First-principles data

trigonal Ga4InN6Y in No. 156, -0.5% equibiaxial strain in (0001) by DFT (PBEsol) => a 3.308 Å, lattice constant c 16.40 Å, crystallographic density Dx 6.054 g/cm³, avg. NN distance rNN 1.978 Å, distance from gallium to the closest atom in its first coordination shell 1.923 Å, distance from Ga to its farthest first-shell neighbor 2.008 Å